When the fourth intermediate in the aqueous cleavage of the Si-N bond of Si(NH2)2F-NH2 (a cluster model of silicon nitride) by H3PO4 (3 further explicit waters, etchant at 1 mol/L, associative path; at this point: adduct) is calculated with B3LYP-D4/C-PCM, the interatomic distance r(Si-N) for the bond to the departing group is 1.909 Å. We ran B3LYP-D4/C-PCM on the fifth transition state in the aqueous cleavage of the Si-N bond of Si(NH2)F2-NHSiH3 (a cluster model of silicon nitride) by water (3 further explicit waters, in pure water, associative path; at this point: 2 H transfers) and found that its interatomic distance r(Si-N) for the bond to the departing group is 1.876 Å and its magnitude of the imaginary vibrational frequency is 1184 cm-1. We ran B3LYP-D4/C-PCM on the fourth transition state in the aqueous cleavage of the Si-N bond of Si(NH2)F2-N(SiH3)2 (a cluster model of silicon nitride) by HF (3 further explicit waters, etchant at 1 mol/L, associative path; at this point: Si-N breaks) and found that its interatomic distance r(Si-N) for the bond to the departing group is 2.613 Å and its magnitude of the imaginary vibrational frequency is 73 cm-1. We ran B3LYP-D4/C-PCM on the intermediate in the aqueous cleavage of the Si-N bond of Si(OH)2-NH in the ring Si(OH)2NH(SiH2NH)2 (a cluster model of silicon nitride) by HF2⁻ (3 further explicit waters, etchant at 1 mol/L, associative path; at this point: adduct) and found that its interatomic distance r(Si-N) for the bond to the departing group is 1.978 Å, its new-bond length d(Si–F) is 1.722 Å and its angle between the newly formed bond and the leaving-group bond is 175 °. We ran B3LYP-D4/C-PCM on the transition state in the aqueous cleavage of the Si-N bond of Si(OH)-NH at a corner of the cage Si4(NH)6, whose other corners bear H (a cluster model of silicon nitride) by water (3 further explicit waters, in pure water, direct path with no adduct; at this point: Si-O forms and Si-N breaks) and found that its interatomic distance r(Si-N) for the bond to the departing group is 2.230 Å, its magnitude of the imaginary vibrational frequency is 80 cm-1, its bond-forming Si–O distance is 1.967 Å and its angle of the bond being formed to the leaving-group bond is 176 °. We ran B3LYP-D4/C-PCM on the first intermediate in the aqueous cleavage of the Si-N bond of Si(NHSiH3)2F-NHSiH3 (a cluster model of silicon nitride) by water (helped by H2PO4⁻) (3 further explicit waters, etchant at 1 mol/L, associative path; at this point: adduct) and found that its interatomic distance r(Si-N) for the bond to the departing group is 1.756 Å, its new-bond length d(Si–O) is 1.910 Å and its angle between the newly formed bond and the leaving-group bond is 88 °. We ran B3LYP-D4/C-PCM on the fifth transition state in the aqueous cleavage of the Si-N bond of Si(NH2)3-N(SiH3)2 (a cluster model of silicon nitride) by HF with acetic acid (3 further explicit waters, etchant at 1 mol/L, its parts already together, associative path; at this point: H transfer) and found that its interatomic distance r(Si-N) for the bond to the departing group is 1.936 Å and its magnitude of the imaginary vibrational frequency is 980 cm-1. We ran B3LYP-D4/C-PCM on the third transition state in the aqueous cleavage of the Si-N bond of Si(NH2)2F-NHSiH3 (a cluster model of silicon nitride) by water (2 further explicit waters, in pure water, associative path; at this point: H transfer) and found that its interatomic distance r(Si-N) for the bond to the departing group is 1.908 Å and its magnitude of the imaginary vibrational frequency is 708 cm-1. We ran B3LYP-D4/C-PCM on the third intermediate in the aqueous cleavage of the Si-N bond of SiH2(NH2)-NHSiH3 (a cluster model of hydrogen-rich nitride or polysilazane) by HF with H3O⁺ (3 further explicit waters, etchant at 1 mol/L, its parts already together, associative path; at this point: adduct) and found that its interatomic distance r(Si-N) for the bond to the departing group is 2.069 Å. When the second transition state in the aqueous cleavage of the Si-N bond of SiF3-NHSiH3 (a cluster model of silicon nitride) by H2F3⁻ (3 further explicit waters, etchant at 1 mol/L, associative path; at this point: H transfer) is calculated with B3LYP-D4/C-PCM, the interatomic distance r(Si-N) for the bond to the departing group is 1.794 Å and the magnitude of the imaginary vibrational frequency is 904 cm-1. When the fifth transition state in the aqueous cleavage of the Si-N bond of Si(NH2)2(OH)-NHSiH3 (a cluster model of silicon nitride) by H2F3⁻ (3 further explicit waters, etchant at 1 mol/L, associative path; at this point: H transfer) is calculated with B3LYP-D4/C-PCM, the interatomic distance r(Si-N) for the bond to the departing group is 2.002 Å and the magnitude of the imaginary vibrational frequency is 959 cm-1. When the first intermediate in the aqueous cleavage of the Si-N bond of Si(NH2)2F-NHSiH3 (a cluster model of silicon nitride) by water (helped by NH3) (3 further explicit waters, etchant at 1 mol/L, associative path; at this point: adduct) is calculated with B3LYP-D4/C-PCM, the interatomic distance r(Si-N) for the bond to the departing group is 1.753 Å, the new-bond length d(Si–O) is 1.782 Å and the angle between the newly formed bond and the leaving-group bond is 93 °.